DFT results

Within HSE06 + Boltzmann transport with a constant relaxation time, CrGa4 (Im-3m) (r2SCAN structure) (remark: the same calculation in r2SCAN missed its lab check on Hall coefficients for a constant mean free path; its Fermi surface is small, so slight doping could change this greatly; the mean Hall coefficient's sign depends on the scattering that is assumed; may not be converged) is found to have an ordinary R_H (295 K, B → 0) of 72.2 ×10⁻¹⁰ m³/C.